We ran transition-state theory on rev-vdW-DF2//r2SCAN+rVV10 on the etch step (*Si)2(*SiF)SiF + CF3(g) → (*Si)(*SiF)SiF(CF3) + *Si• (CF3• breaking the Si-Si back bond) on Si(100)-(2×1), with one F on each dimer atom (1.18 nm² cell) (remark: r2SCAN+rVV10 missed its lab check on barriers; a lower path may exist; for an etchant aimed at that atom, though a free one may go elsewhere; semilocal DFT tends to lower or remove radicals' barriers) and found that its log₁₀[r(1 Torr, 25 °C)/s⁻¹] for reaction from the gas phase (r per free site) is -2.5, its log₁₀[r(1 Torr, 250 °C)/s⁻¹] for reaction from the gas phase (r per free site) is -0.8, its log₁₀[r(1 Torr, 600 °C)/s⁻¹] for reaction from the gas phase (r per free site) is 0.3, its log₁₀ of the surface reaction rate constant k (s⁻¹) from the adsorbed state at 25 °C is 5.5 and its log₁₀ of the surface reaction rate constant k (s⁻¹) from the adsorbed state at 250 °C is 8.1.

We ran transition-state theory on rev-vdW-DF2//r2SCAN+rVV10 on the etch step COF2(g) → COF (on 1 Ge) + F (on 1 Ge) (COF2 breaking its C-F bond) on bare Ge(111), with adatoms and rest atoms (2×2) (in-plane cell area of 1.66 nm²) (remark: not checked against measurements; other bonds change too) and found that its log₁₀[r(1 Torr, 25 °C)/s⁻¹] for reaction from the gas phase (r per free site) is 1.7, its log₁₀[r(1 Torr, 250 °C)/s⁻¹] for reaction from the gas phase (r per free site) is 1.5 and its log₁₀[r(1 Torr, 600 °C)/s⁻¹] for reaction from the gas phase (r per free site) is 1.7.

We ran transition-state theory on rev-vdW-DF2//r2SCAN+rVV10 on the etch step (*NH)SiF(CH3)2 + HCl(g) → *NH2 + SiClF(CH3)2(g) (HCl breaking the last Si-N back bond) on α-cristobalite SiO2(101) with 4.9 single silanols per nm² (1.63 nm² cell) (remark: r2SCAN+rVV10 missed its lab check on barriers; a higher saddle may lie on the way; the saddle covers only a later part of the step) and found that its log₁₀[r(1 Torr, 25 °C)/s⁻¹] for reaction from the gas phase (r per free site) is -2.4, its log₁₀[r(1 Torr, 250 °C)/s⁻¹] for reaction from the gas phase (r per free site) is -0.6, its log₁₀[r(1 Torr, 600 °C)/s⁻¹] for reaction from the gas phase (r per free site) is 0.5, its log₁₀ of the surface reaction rate constant k (s⁻¹) from the adsorbed state at 25 °C is -0.4, its log₁₀ of the surface reaction rate constant k (s⁻¹) from the adsorbed state at 250 °C is 4.9 and its log₁₀ of the surface reaction rate constant k (s⁻¹) from the adsorbed state at 600 °C is 7.7.

We ran transition-state theory on RPBE//r2SCAN+rVV10 on the reaction N-Ti(NH2)2(NMe2)* + NH3 → N-Ti(NH2)3* + HNMe2 (co-reactant's ligand exchange; following N-H* + Ti(NMe2)4 → N-Ti(NMe2)3* + HNMe2 and then N-Ti(NMe2)3* + NH3 → N-Ti(NH2)(NMe2)2* + HNMe2 and then N-Ti(NH2)(NMe2)2* + NH3 → N-Ti(NH2)2(NMe2)* + HNMe2; the grafted Ti is bonded to one NH of the surface) on (0001) surface of β-Si3N4 covered with NH2 (6.0 nm⁻²) and NH (6.0 nm⁻²) (simulation cell of area 1.50 nm²) (remark: r2SCAN+rVV10 missed its lab check on barriers) and found that its log10 of the pseudo-first-order rate constant (s⁻¹) for reaction of a free site with the gas at 1 Torr and 100 °C is -13.8, its log10 of the pseudo-first-order rate constant (s⁻¹) for reaction of a free site with the gas at 1 Torr and 200 °C is -10.4, its log10 of the pseudo-first-order rate constant (s⁻¹) for reaction of a free site with the gas at 1 Torr and 300 °C is -8.2 and its log10 of the pseudo-first-order rate constant (s⁻¹) for reaction of a free site with the gas at 1 Torr and 400 °C is -6.6.

When the etch step (*C)3CH + H(g) → (*C)2CH2 + *C• (H• breaking the C-C back bond) on H-terminated diamond(111), one H per top-layer C atom (in-plane cell area of 0.88 nm²) is calculated with transition-state theory on HSE06-D3(BJ)//r2SCAN+rVV10 (remark: this method missed its lab check on barriers; a lower path may exist; semilocal DFT tends to lower or remove radicals' barriers), the log₁₀[r(1 Torr, 25 °C)/s⁻¹] for reaction from the gas phase (r per free site) is -33.6, the log₁₀[r(1 Torr, 250 °C)/s⁻¹] for reaction from the gas phase (r per free site) is -17.1 and the log₁₀[r(1 Torr, 600 °C)/s⁻¹] for reaction from the gas phase (r per free site) is -8.3.